[DFT-r2SCAN] Mg2ZnP2 [P3m1]: average vibrational frequency of the magnesium atoms = 222 cm-1, average vibrational frequency of the zinc atoms = 129 cm-1, average vibrational frequency of the phosphorus atoms = 253 cm-1
[DFT-r2SCAN] Co₂FeAl [Fm3̄m, cubic]: average vibrational frequency of the cobalt atoms = 228 cm-1, average vibrational frequency of the iron atoms = 238 cm-1, average vibrational frequency of the aluminum atoms = 330 cm-1